Calculated properties

According to rVV10, a 2D slab of monoclinic Nb2WS6 in C2/m (1 ML) has a vacuum work function of 5.7 eV.
According to DFT (PBEsol), the (11-20) surface of PtPdNi2 in R-3m (5.3 Å film) has a vacuum work function of 5.0 eV.
At the BEEF-vdW level, the (110) facet of cubic CuSn2 in Fm-3m (11.3-Å-thick slab) shows a vacuum work function of 4.4 eV.
At the DFT-LDA level, the (110) surface of Ti3GaC in C2/m (11.8 Å film) shows a vacuum work function of 2.9 eV.